DFT results

initially bare Ge(100), with buckled dimers (p(2×2)), then modified (added Cl: 12.5 per nm²), recoil ejection of Cl from the surface, kick along the outward normal to the Cl atom, which has 1 Cl-Ge bond to the surface and is outermost, 1.28 nm² cell at 0 K by r²SCAN+rVV10 on r²SCAN geometries (remark: the same calculation in r2SCAN missed its lab check on differences between elements' cohesive energies) → neutral Cl removal energy at frozen geometry 3.67 eV
2×1 reconstructed Si₀.₅Ge₀.₅(100) surface, each dimer atom bearing one H, with O added at a density of 3.3 per square nanometre, recoil ejection of O from the surface, PKA: O with 2 O–Si bonds to the surface, depth from topmost atom: 1.36 Å, direction: outward normal, cell: 1.22 nm², temperature: 0 K by HSE06 on r²SCAN geometries (remark: not checked against measurements) → neutral O removal energy at frozen geometry 8.40 eV
initially clean Ru(101̄0) with 13.1 O atoms added per nm², recoil ejection of O from the surface, momentum imparted along the outward normal to the topmost atom, O, held to the surface by 2 O-Ru bonds, 0.92 nm² surface cell at 0 K by PBEsol on r²SCAN geometries (remark: the same calculation in r2SCAN missed its lab check on differences between elements' cohesive energies) → neutral O removal energy at frozen geometry 5.62 eV
initially clean Cu(111) with 13.7 H atoms added per nm², recoil ejection of CuH from the surface, outward-normal kick to the whole CuH group incl. shared ligands, 9 Cu-Cu, 2 Cu-H and 2 H-Cu bonds to the surface, Cu 0.79 Å below the highest atom, 0.66 nm² cell, 0 K by r²SCAN+rVV10 on r²SCAN geometries (remark: the same calculation in r2SCAN missed its lab check on differences between elements' cohesive energies) → energy cost of removing a neutral CuH group with both fragment and surface held rigid 5.52 eV
amorphous HfO2 with 6.7 OH per nm², then modified (added HF: 0.8 per nm²), recoil ejection of F from the surface, fluorine at a depth of 0.48 Å from the slab's highest atom, attached through 1 F–Hf bond, recoiling perpendicularly outward, 0 K, 1.19 nm² cell by r2SCAN (remark: not checked against measurements; a learned potential made the glass) → neutral F removal energy at frozen geometry 7.36 eV
Si(110) with singly terminated top-layer atoms (9.6 per nm² carrying F instead of H, any others keeping H), recoil ejection of SiF from the surface, entire SiF fragment knocked perpendicularly away from the surface, initially held by 3 Si–Si bonds with its Si atom 1.34 Å lower than the highest atom, lateral cell area 1.25 nm², 0 K by r²SCAN+rVV10 on r²SCAN geometries (remark: the same calculation in r2SCAN missed its lab check on differences between elements' cohesive energies) → energy cost of removing a neutral SiF group with both fragment and surface held rigid 6.55 eV
O-modified TiN(100) (N → 2 O, 11.2 per nm²), initially bare, recoil ejection of Ti from the surface, PKA: Ti with 5 Ti–O bonds to the surface, depth from topmost atom: 0.44 Å, direction: outward normal, cell: 0.71 nm², temperature: 0 K by PBEsol on r²SCAN geometries (remark: not checked against measurements; the free atom's calculated spin isn't the real one's) → neutral Ti removal energy at frozen geometry 13.95 eV
rearranged form of amorphous Al2O3 with F, then modified (O replaced by 2 F: 1.8 per nm²), recoil ejection of AlF from the surface, kick along the outward surface normal applied to AlF as a unit, 1 Al-O and 3 Al-F surface bonds, Al 1.46 Å beneath the topmost atom, 1.11 nm² supercell, T = 0 K by PBEsol on r²SCAN geometries (remark: not checked against measurements; a learned potential made the glass) → energy cost of removing a neutral AlF group with both fragment and surface held rigid 11.94 eV
4.9 nm⁻² single-silanol α-cristobalite SiO₂(101) modified by 1.2 nm⁻² HF, recoil ejection of H2O from the surface, 1.63 nm² cell at 0 K, H₂O (no covalent bonds to the surface, H 0.12 Å under the highest atom) kicked as a whole along the outward normal by RPBE on r²SCAN geometries (remark: not checked against measurements) → energy cost of removing a neutral H₂O group with both fragment and surface held rigid 0.53 eV
β-Si₃N₄(0001) covered with OH (6.0 nm⁻²) and NH (6.0 nm⁻²), recoil ejection of H from the surface, hydrogen at a depth of 0.69 Å from the slab's highest atom, attached through 1 H–N bond, recoiling perpendicularly outward, 0 K, 1.50 nm² cell by RPBE on r²SCAN geometries (remark: not checked against measurements) → neutral H removal energy at frozen geometry 4.59 eV
(101̄0) face of GaN with no adsorbed species, recoil ejection of N from the surface, momentum imparted along the outward normal to the topmost atom, N, held to the surface by 3 N-Ga bonds, 0.99 nm² surface cell at 0 K by r²SCAN+rVV10 on r²SCAN geometries (remark: not checked against measurements) → neutral N removal energy at frozen geometry 6.99 eV
initially clean Al(110) with 8.9 Br atoms added per nm², recoil ejection of AlBr2 from the surface, AlBr₂ launched as a whole along the outward normal, its Al having 2 bonds to surface Br and lying 1.16 Å below the outermost atom, 0.90 nm² surface cell, T = 0 K by r²SCAN+rVV10 on r²SCAN geometries (remark: the same calculation in r2SCAN missed its lab check on differences between elements' cohesive energies) → energy cost of removing a neutral AlBr₂ group with both fragment and surface held rigid 3.09 eV
AlN(0001), with NH2 on three in four of the top Al atoms and NH3 on the rest, recoil ejection of Al(NH2) from the surface, kick along the outward normal to the group Al(NH2) as a whole, which has 3 Al-N bonds to the surface and whose Al lies 2.42 Å below the highest atom, 1.00 nm² cell at 0 K by HSE06 on r²SCAN geometries (remark: not checked against measurements) → energy cost of removing a neutral Al(NH₂) group with both fragment and surface held rigid 9.56 eV
(110) face of InP with no adsorbed species, recoil ejection of In from the surface, kicked atom In (3 In-P bonds to the surface, height 0.64 Å below the highest atom), launched at 25° to the outward surface normal, azimuth random among open directions, cell area 1.47 nm², 0 K by r2SCAN (remark: not checked against measurements) → neutral In removal energy at frozen geometry 5.93 eV
Cl/GaAs(110) at a coverage of 5.9 atoms/nm² on the initially bare surface, recoil ejection of GaCl from the surface, kick along the outward surface normal applied to GaCl as a unit, 2 Ga-As and 1 Ga-Cl surface bonds, Ga 1.95 Å beneath the topmost atom, 1.35 nm² supercell, T = 0 K by HSE06 on r²SCAN geometries (remark: not checked against measurements) → energy cost of removing a neutral GaCl group with both fragment and surface held rigid 3.20 eV
monolayer of MoS2, then modified (S replaced by 2 O: 5.7 per nm²), recoil ejection of SO2 from the surface, SO₂ launched as a whole along the outward normal, its S having 2 bonds to surface O and lying 0.71 Å below the outermost atom, 1.40 nm² surface cell, T = 0 K by r2SCAN (remark: not checked against measurements) → energy cost of removing a neutral SO₂ group with both fragment and surface held rigid 4.01 eV
initially clean Mo(110) with 3.6 F atoms added per nm², recoil ejection of MoF from the surface, kick along the outward normal to the group MoF as a whole with ligands that it shared with its neighbours, which has 10 Mo-Mo and 2 F-Mo bonds to the surface and whose Mo lies 1.43 Å below the highest atom, 0.84 nm² cell at 0 K by PBEsol on r²SCAN geometries (remark: the same calculation in r2SCAN missed its lab check on differences between elements' cohesive energies) → energy cost of removing a neutral MoF group with both fragment and surface held rigid 10.28 eV